Calculated properties

B1 indium(III) antimonide by PBEsol → electronic DOS in a window of about ±0.2 eV centered on the Fermi energy 0.622 states/eV per atom, average v_F 10.19 10⁵ m/s
HfZrSSe3 (space group P3m1) by optB88-vdW → lowest optical phonon frequency at Γ (imaginary shown as negative) 17.63 cm-1
GeSi2O6 (space group C2) by PET-OMAD-S (machine-learned potential) → mean atomic volume 13.1 Å^3/atom
ordered InTe0.5S0.5 (space group R-3m), at p = 1.5 GPa by PBE → mean atomic volume 26.1 Å^3/atom